Within RPBE//rev-vdW-DF2, CpH adsorbed on Al-terminated Al3Ti(110) (remark: the same calculation in rev-vdW-DF2 missed its lab check) is found to have a surface binding energy of the adsorbate, E$_b$ (negative if bound) of 0.01 eV and a reaction energy of formation from gaseous CH$_4$ and gaseous H$_2$ of 6.51 eV.